Simulation summary

Compound; System; Method; Remark; Result
α-cristobalite SiO2(101) slab with single (Q3) silanols at a coverage of 4.9 nm⁻²; "C atom (in C16H41N4Nb; bonded to 2 H, N and C; C-N 1.50 Å, C-C 1.51 Å) of reacted Nb(NtBu)(NEt2)3 (turned into C16H41N4Nb (with H2 from the slab, on O)), θ = 0.61 nm⁻²"; r2SCAN on r2SCAN+rVV10 geometries; other products may be lower; "net Bader charge of the carbon atom in the ground state 0.32 e; QTAIM charge of C in the presence of the core hole, including the hole's charge -0.80 e; adsorbate Bader electron gain in the core-hole state (overstates charge transfer) 0.08"
Si(100)-(2×1) with one NH2 and one H coadsorbed on each dimer in a non-alternating arrangement along the row; "C atom (in C2H4O2; bonded to 3 H and C) of reacted acetic acid (inserted into a surface Si-Si bond), θ = 0.85 nm⁻²"; r2SCAN on r2SCAN+rVV10 geometries; other products may be lower; "net Bader charge of the carbon atom in the ground state 0.12 e; QTAIM charge of C in the presence of the core hole, including the hole's charge -1.06 e; adsorbate Bader electron gain in the core-hole state (overstates charge transfer) 0.22"
Mo(110), with half a layer of O in threefold hollows (2×1); "C atom (bonded to H, N and 2 C; one of 2 alike) of intact adsorbed SiH3(NiPr2), coverage 0.89 per nm²"; r2SCAN on r2SCAN+rVV10 geometries; "at best metastable, as a reacted form is lower; the hole is probably overscreened in this small cell"; "QTAIM charge of C in the presence of the core hole, including the hole's charge -0.72 e; adsorbate Bader electron gain in the core-hole state (overstates charge transfer) 0.29"
adsorbate-free Ru(0001); "C atom (in CO; bonded to O, and to 3 Ru of the surface) of the adsorbed product of the step Ru(dmbd)(CO)3 → Ru(dmbd)(CO)2* + CO* (dmbd = 2,3-dimethylbutadiene), θ = 0.99 nm⁻²"; r2SCAN on r2SCAN+rVV10 geometries; the product may have lower forms; "net Bader charge of the carbon atom in the ground state 0.62 e; QTAIM charge of C in the presence of the core hole, including the hole's charge -0.07 e; adsorbate Bader electron gain in the core-hole state (overstates charge transfer) 1.16"
amorphous HfO2 bearing 6.7 OH groups per square nanometer; C atom (bonded to 2 H, O and C) of intact adsorbed BuOH, θ = 0.84 nm⁻²; r2SCAN on r2SCAN+rVV10 geometries; one small patch, and a learned potential made the glass; "net Bader charge of the carbon atom in the ground state 0.51 e; QTAIM charge of C in the presence of the core hole, including the hole's charge -0.58 e; adsorbate Bader electron gain in the core-hole state (overstates charge transfer) 0.14"